Calculated properties

Q: What does PBEsol give for boron on the germanium site (B_Ge) in ilmenite-type zinc metagermanate (12.5% B-doped)?
A: The net spin moment of the cell is 1 μB and the largest spin moment on one atom is 0.223 μB.

Task: estimate the PBEsol result for yttrium on the gadolinium site (Y_Gd) in alpha-gadolinium metaborate (1 out of 4).
Answer: net spin moment of the cell 21 μB and largest spin moment on one atom 6.796 μB

Task: estimate the PBE+U result for nitrogen on the oxygen site (N_O) (site 1 of 4) in ordered Zr₀.₅Ti₀.₅O₂ (C2/m) (1 out of 24).
Answer: net spin moment of the cell 1 μB and largest spin moment on one atom 0.640 μB

Q: What does PBE give for a neutral indium vacancy defect (Vac_In) (next to 1 As and 3 P) in ordered InP₀.₅As₀.₅ (R3m) (calculated in a cell of 28 atoms) (remark: doubtful: the moment doesn't fit the electron count, so bands are partly filled on this k-mesh)?
A: The net spin moment of the cell is 1.916 μB and the largest spin moment on one atom is 0.146 μB.

Q: What does TPSS give for nitrogen on the oxygen site (N_O) (site 1 of 3) in tantalum pentoxide (Ta₂O₅) (Cmmm) (20% N-doped)?
A: The net spin moment of the cell is 1 μB and the largest spin moment on one atom is 0.690 μB.

Task: estimate the r2SCAN+rVV10 result for nickel on the iron site (Ni_Fe) in CrFeO₃ (R3̄) (1 out of 8).
Answer: net spin moment of the cell 14 μB and largest spin moment on one atom 3.765 μB

Q: What does LDA (VWN) give for lead on the lithium site (Pb_Li) in lithium hydride (LiH) (Fm3̄m) (1 out of 27) (remark: doubtful)?
A: The net spin moment of the cell is 0.001 μB and the largest spin moment on one atom is 0.000 μB.

Q: What does PBE give for manganese on the cobalt site (Mn_Co) (next to 6 Co, 1 Ge and 6 Si) in ordered CoGe₀.₂₅Si₀.₇₅ (R3) (1 out of 16) (remark: doubtful: the moment doesn't fit the electron count, so bands are partly filled on this k-mesh)?
A: The net spin moment of the cell is 1.8 μB and the largest spin moment on one atom is 0.680 μB.